Calculated properties

crystal; system; method; remark; ⁶⁷Zn C_Q [MHz]
amorphous In-Ga-Zn oxide (In:Ga:Zn = 1:3:6); "Zn atom (bonded to 4 O; 3.94 Å from the defect) at an O vacancy (charge 0; the missing O was bonded to 1 Ga and 2 Zn; nearest metals Zn at 1.3 Å, Ga at 1.6 Å, Ga at 2.8 Å, Zn at 2.9 Å and Zn at 3.4 Å)"; HSE06 on r2SCAN geometries; "such values missed their lab check; a learned potential made the glass"; -24.6